DFT results

Crystal & Space group & Theory & Result \\
\hline
ScAlSi & Cmcm & DFT (r2SCAN) & mean interband ε2 from 800 to 2500 nm 27 \\
Rh$_{2}$ZrAl & P4/mmm & DFT (r2SCAN) & electrons per atom (filled shells, Rh 4d) 8.4; band centre from the Fermi level (filled shells, Rh 4d) -2.99 eV; electrons per atom (filled shells, Zr 4d) 2.9; band centre from the Fermi level (filled shells, Zr 4d) -2.68 eV; electrons per atom (filled shells, Al 3p) 2.1; band centre from the Fermi level (filled shells, Al 3p) -3.97 eV \\